Simulation summary

[PBEsol (partly with r²SCAN force constants) + T-matrix and Boltzmann transport] beta-Ga2O3 (space group C2/m), Sc on Ga's site, octahedral Ga site, neutral, 1e20 defects/cm³ (remark: the same calculation in r2SCAN missed its lab check; the longest shear waves are probably too slow): mean phonon-defect scattering rate from the force-constant change alone (1 THz) = 0.057 ns⁻¹
[rev-vdW-DF2] W_5 on ML 1T-HfS2, lowest form found, unreacted with the surface (remark: the same calculation in r2SCAN+rVV10 missed its lab check; rests on an intact structure that is metastable against reacting with the surface): binding energy per atom against isolated adatoms (positive if bound) = 0.70 eV, energy to detach one atom as an isolated adatom = 1.30 eV, energy per atom relative to the bulk metal = 2.92 eV, binding energy per atom against free atoms (positive if bound) = 5.81 eV, energy to split into adsorbed clusters of 3 and 2 atoms = 3.41 eV
[rev-vdW-DF2 with HSE06 band edges] sapphire (aluminum(III) oxide), interstitial lithium, with the pure elements as reservoirs (remark: a lower state may be missing; not checked against measurements): formation energy with Fermi level in mid gap = 0.16 eV, most stable charge with Fermi level in mid gap = 1 e
[PBEsol ΔSCF on r²SCAN+rVV10 geometries] (0001) face of ruthenium with 25% of its hcp hollows filled by oxygen in a 2×2 superstructure, F atom (bonded to Hf; one of 2 alike) of intact adsorbed HfF4, coverage 0.99 per nm² (remark: its lab check passed, but had no case like this): core-level F 1s binding energy (from the Fermi level, calibrated to one measured line) = 684.22 eV
[rev-vdW-DF2//r²SCAN+rVV10] amorphous Si3N4 surface with 4.3 NH2 nm⁻² and 4.3 NH nm⁻², HfCl4 adsorbed on a full inhibitor layer of methanesulfonic acid (bound by MeSO3H + NH2* → CH3SO3* + NH3; 3.4 per nm²), less one molecule per cell,, 1.16 nm² cell (remark: not checked against measurements; a better pose may have been missed; one patch of a glass that a learned potential made; the slab has a lower form): molecular adsorption energy (negative if bound) = -1.01 eV
[HSE06 + Boltzmann transport with a constant mean free path] pyrite-type nickel diarsenide (space group #205), r2SCAN structure (remark: not checked against measurements): transverse orbital magnetoresistance Δρ/ρ (averaged over three axes, with field times mean free path at 100 T nm) = 2.7 %, transverse orbital magnetoresistance Δρ/ρ (averaged over three axes, with field times mean free path at 1000 T nm) = 120 %, longitudinal orbital magnetoresistance Δρ/ρ (averaged over three axes, with field times mean free path at 100 T nm) = 0.44 %, longitudinal orbital magnetoresistance Δρ/ρ (averaged over three axes, with field times mean free path at 1000 T nm) = 5.3 %
[r2SCAN] amorphous In-Ga-Zn oxide (In:Ga:Zn = 3:1:1), O atom (bonded to 4 In; 2.81 Å from the defect) at interstitial H (charge -1; as H on metal; nearest metals In at 1.8 Å, In at 2.2 Å, Ga at 2.9 Å, In at 3.0 Å and Zn at 3.7 Å) (remark: such values missed their lab check; a learned potential made the glass; usually not the lowest form at this charge; includes a lasting rearrangement of the glass): quadrupole coupling C_Q of ¹⁷O = 3.98 MHz, field-gradient asymmetry η = 0.66
[scalar-relativistic r²SCAN] an isolated pair of neutral Cl and W atoms, lowest electronic state found: highest occupied orbital energy (1.3 Å apart) = -3.57 eV, highest occupied orbital energy (1.4 Å apart) = -3.28 eV, highest occupied orbital energy (1.5 Å apart) = -3.83 eV, highest occupied orbital energy (1.6 Å apart) = -4.00 eV, highest occupied orbital energy (1.8 Å apart) = -4.02 eV, highest occupied orbital energy (2 Å apart) = -4.41 eV
[ωB97M-V//ωB97X-D3(BJ)] the gas-phase dissociative electron attachment e⁻ + Ru(allyl)2(CO)2 → Ru(allyl)(CO)2⁻ + allyl (remark: not checked against measurements): thermochemical threshold energy at 0 K = 0.85 eV
[ωB97M-V//ωB97X-D3(BJ)] formation of the NiPr2⁻ fragment ion from gas-phase GaH2(NiPr2)⁻ by neutral loss of GaH2 (remark: not checked against measurements; the ion is at best metastable): dissociation energy at 0 K = 2.58 eV
[RPBE//rev-vdW-DF2] CH3C(O)NC adsorbed on the Cu(111) surface (remark: the same calculation in rev-vdW-DF2 missed its lab check): formation energy (against CH4(g), NH3(g), H2O(g) and H2(g)) = 6.09 eV
[ωB97M-V//ωB97X-D3(BJ)] gaseous TaClBr2, name: dibromochlorotantalum (remark: not checked against measurements): anion vertical detachment energy = 1.88 eV
[ωB97M-V//ωB97X-D3(BJ)] gas-phase dissociative electron attachment e⁻ + GaMe2(vinyl) → GaMe2 + C2H3⁻ (remark: not checked against measurements): thermochemical threshold energy at 0 K = 2.91 eV
[HSE06-D3(BJ)//r²SCAN+rVV10 with a CCSD(T) cluster correction] biaxially strained H-covered Si(001)-(2×1), ε = +3.0%, reaction GeH4(g) + H* → GeH3* + H2(g) (exchange with a surface group; the two bonds swap partners) at a surface Si atom, 2.51 nm² cell (remark: not checked against measurements): adsorption energy before reaction (negative if bound) = -0.28 eV, reaction energy (from the separated reactants to the separated products) = -0.29 eV, reaction energy (from the separated reactants to the adsorbed products, before desorption) = -0.31 eV, desorption energy of the gaseous product = 0.02 eV
[r²SCAN on r²SCAN+rVV10 geometries] bare TiN(100), C atom (in C9H24HfN3; bonded to 3 H and N; one of 3 alike) of the adsorbed product of the step Hf(NEtMe)4 → Hf(NEtMe)3* + NEtMe*, coverage 0.86 per nm² (remark: the product may have lower forms; the hole is probably overscreened in this small cell): Bader charge of C (with the core hole, counting its charge) = -0.83 e, adsorbate's gain of Bader electrons with the core hole (which overstates the charge transfer) = 0.67
[rev-vdW-DF2//r²SCAN+rVV10] non-crystalline HfO2 with 6.7 surface OH groups per square nanometer, reaction O-H* + MoCl5 → O-MoCl4* + HCl at a full inhibitor layer of butylphosphonic acid (bound by BuPO3H2 + OH* → PC4H10O3* + H2O; 3.3 per nm²), 1.19 nm² cell (remark: not checked against measurements; one patch of a glass that a learned potential made; the separated products may be too high): reaction energy (from the separated reactants to the separated products) = -0.62 eV
[HSE06 on r²SCAN geometries] indium zinc oxide (amorphous, 5 In per 1 Zn), O atom (bonded to 3 In and 1 Zn; 2.61 Å from the defect) at an O vacancy holding one H (charge +1; as H on metal; the missing O was bonded to 4 In; nearest metals In at 2.2 Å, In at 2.3 Å, In at 2.5 Å, In at 2.7 Å and Zn at 2.9 Å) (remark: such values missed their lab check; a learned potential made the glass): quadrupole coupling C_Q of ¹⁷O = -1.57 MHz
[BEEF-vdW on rescaled rev-vdW-DF2 geometries] S_Sc defect 0.2 Å beneath the Al/Sc-terminated (111) surface of Al3Sc, S relaxes off the site (remark: the same calculation in rev-vdW-DF2 missed its lab check on pure metals): substitution energy (S taken from gaseous H2S minus H2, Sc returned to solid Sc) = 0.70 eV, segregation energy (from the like site 4.9 Å deep, negative if this site is favored) = -1.94 eV
[r²SCAN+rVV10] W(110) (clean surface), inhibitor layer of octylphosphonic acid (bound by OctPO3H2 → PC8H18O3* + ½ H2), 1.48 nm² cell (remark: this method missed its lab check on layers' densities and losses; its electronic state is in doubt): reaction energy per added molecule (from 4.7 to 5.4 per nm²) = -2.39 eV, reaction energy per added molecule (from 5.4 to 6.1 per nm²) = -0.66 eV
[r²SCAN+rVV10//rev-vdW-DF2] Zn7Ta6 (space group #166) (remark: not checked against measurements): harmonic enthalpy of formation at 298 K = -0.162 eV/atom
[LDA] La-doped wurtzite GaN with La on 16.7% of cation sites, (0001) film at 0% biaxial strain, one quasi-random Ga40La8N48 cell, lowest unconstrained path found for polarization reversal in 48 formula units (remark: not checked against measurements): switching barrier = 71.2 meV per formula unit
[harmonic transition-state theory on RPBE//rev-vdW-DF2] dissociation of adsorbed SiFI into adsorbed SiF and I on Si/Ti-terminated C54 TiSi2(131) (a < b < c setting) (remark: no saddle was found on the path): log10 of the forward rate constant in s⁻¹ (200 °C) = 12.3, log10 of the forward rate constant in s⁻¹ (300 °C) = 12.6, log10 of the forward rate constant in s⁻¹ (400 °C) = 12.7, log10 of the backward rate constant in s⁻¹ (300 °C, per site at unit coverages) = 9.1
[DLPNO-CCSD(T)/CBS//B3LYP-D4 plus ωB97M-V/SMD solvation] the aqueous cleavage of the Si-N bond of Si(OH)3-N(SiH3)2 (a cluster model of silicon nitride) by HF2⁻, 3 further explicit waters, etchant at 1 mol/L, associative path (remark: this method missed its lab check; the change with temperature is unreliable; ωB97M-V's Si-N barriers are far below those from measured etch rates): log10 of the Eyring rate per bond in s⁻¹ (80 °C, 1 mol/L of etchant) = -0.2
[r²SCAN+rVV10] Ru ad-cluster of 6 atoms on a freestanding MoS2 sheet one layer thick, lacking one in 16 of its top S atoms, lowest form found, unreacted with the surface (remark: this method missed its lab check; each separated part has a vacancy of its own; rests on an intact structure that is metastable against reacting with the surface): energy to split into adsorbed clusters of 4 and 2 atoms = 1.37 eV
[scalar-relativistic CCSD(T)] Ca–I pair (neutral atoms, isolated), lowest electronic state found, relative to the separate atoms (remark: not checked against measurements): interaction energy (1.3 Å apart) = 63.42 eV, interaction energy (1.4 Å apart) = 45.09 eV, interaction energy (1.5 Å apart) = 31.92 eV, interaction energy (1.6 Å apart) = 22.49 eV, interaction energy (1.8 Å apart) = 10.35 eV, interaction energy (2 Å apart) = 3.603 eV
[binary-encounter-Bethe (BEB) theory on Hartree-Fock orbitals with an ωB97M-V threshold] gaseous CHFBrI, name: bromofluoroiodomethane (remark: not checked against measurements): electron-impact ionization rate coefficient (Maxwellian electrons, kT = 2 eV) = 3.9e-16 m³/s, electron-impact ionization rate coefficient (Maxwellian electrons, kT = 3 eV) = 3.1e-15 m³/s, electron-impact ionization rate coefficient (Maxwellian electrons, kT = 5 eV) = 1.9e-14 m³/s, electron-impact ionization rate coefficient (Maxwellian electrons, kT = 10 eV) = 8.9e-14 m³/s
[LAK with a full core hole on r²SCAN geometries] amorphous In2O3, O atom (neighbours In at 2.18 Å (which has 7 O), In at 2.18 Å (6 O), In at 2.26 Å (5 O), In at 2.28 Å (6 O)), defect-free, quenched sample 2, 1 eV broadening, energy scale calibrated to ZnO's measured peak (remark: not checked against measurements; a learned potential made the glass): peak cross-section of the O K-edge absorption (1st of 2 peaks) = 1.04 Mb, peak cross-section of the O K-edge absorption (2nd of 2 peaks) = 0.90 Mb
[LAK on r²SCAN geometries] InGaZnO4 with an amorphous structure, O atom (bonded to 1 In, 2 Ga and 1 Zn; 2.94 Å from the defect) at an O vacancy holding two H (charge +2; as one H on metal and a hydroxyl; the missing O was bonded to 3 In and 1 Ga; nearest metals In at 2.1 Å, In at 2.2 Å, Ga at 2.3 Å, In at 2.4 Å and Ga at 3.4 Å) (remark: such values missed their lab check; a learned potential made the glass; the sign means little, as η is near 1): quadrupole coupling C_Q of ¹⁷O = -1.07 MHz
[RPBE + Boltzmann transport with electron-phonon scattering] rock-salt HfC (space group Fm-3m) (remark: the same calculation in r2SCAN missed its lab check): phonon-limited resistivity at 295 K = 14.0 μΩ cm, electron mean free path at 295 K, as ρλ over the phonon-limited resistivity = 19.5 nm
[ωB97M-V//ωB97X-D3(BJ)] electron-induced loss of a singly charged chlorine cation from gas-phase C2F3Cl leaving neutral C2F3 and 2 free electrons, parent molecule: chlorotrifluoroethylene: thermochemical threshold energy at 0 K = 17.21 eV
[PBEsol + a Boltzmann size-effect model] D023 zirconium trialuminide, averaged over orientations, single crystal with fully diffuse surfaces, D023 structure (remark: not checked against measurements; its bulk resistivity comes from a calculation that missed its lab check): square-wire resistivity at 295 K (5 nm wide) = 53.2 μΩ cm, square-wire resistivity at 295 K (10 nm wide) = 32.0 μΩ cm, square-wire resistivity at 295 K (20 nm wide) = 21.1 μΩ cm, square-wire resistivity at 295 K (50 nm wide) = 14.6 μΩ cm
[RPA@PBEsol//r²SCAN+rVV10] HfCl4 on clean AlN(10-10), coverage 1.08 per nm², intact (remark: not checked against measurements): adsorption energy (negative if bound) = -4.77 eV